First-principles data

MgZnTe2 (Pmn21) / OFR2 / enthalpy of formation -0.69 eV atom⁻¹
NbPtCu2 (P4/mmm) / BLYP / enthalpy of formation -0.02 eV atom⁻¹
MoW7 (P4/mmm) / PET-OMAD-S (machine-learned potential) / enthalpy of formation 0.00 eV atom⁻¹
CaB2O4 (No. 66) / SevenNet-0 (machine-learned potential) / enthalpy of formation -2.67 eV atom⁻¹; vs expt.: CaB2O4 (orthorhombic): formation enthalpy = -2077 kJ/mol (298 K)
B2 RuV / DFT (LDA) / enthalpy of formation -0.19 eV atom⁻¹
Ni3Sn-type InTi3 / PET-MAD-S 1.6 (machine-learned potential) / enthalpy of formation -0.19 eV atom⁻¹
Ag2CaSrP2 (No. 164) / PET-MAD-S 1.6 (machine-learned potential) / enthalpy of formation -0.88 eV atom⁻¹
CaAs2N4 (Cc) / PET-OMat-S (machine-learned potential) / enthalpy of formation -0.04 eV atom⁻¹
NbGaO4 (No. 12) / r²SCAN+rVV10 / enthalpy of formation -2.61 eV atom⁻¹
Ti2VC3 (Immm) / DFT (LDA) / enthalpy of formation -0.79 eV atom⁻¹
Mg3PbSe2Te2 (No. 38) / BLYP (remark: doubtful: it includes the strain energy of another functional's geometry) / enthalpy of formation -1.00 eV atom⁻¹
InAuHf (No. 129) / TM / enthalpy of formation -0.32 eV atom⁻¹
V4C3 (No. 12) / rVV10 (remark: doubtful: it includes the strain energy of another functional's geometry) / enthalpy of formation -0.44 eV atom⁻¹
MoPt5 (Cmmm) / AM05 (remark: doubtful: it includes the strain energy of another functional's geometry) / enthalpy of formation -0.21 eV atom⁻¹
ZrTa5C3 (No. 156) / DFT-r2SCAN / enthalpy of formation -0.70 eV atom⁻¹
HfMo3CN3 (Amm2) / DFT-r2SCAN (remark: doubtful) / enthalpy of formation -0.58 eV atom⁻¹